Calculated properties

Q: What does PBEsol give for Ca substituting for Sr in SrPtAs (space group I41md) (1 in 10)?
A: The substitution energy is 0.1 eV.